Computed values

Sc2Ag3Ge3 in Amm2 | DFT-r2SCAN | E_hull (compound itself excluded from the hull): 35 meV per atom | N(EF): 0.37 per eV per atom
Fe3V2O8 in Cmc21 | r2SCAN+U | E_hull (compound itself excluded from the hull): 41 meV per atom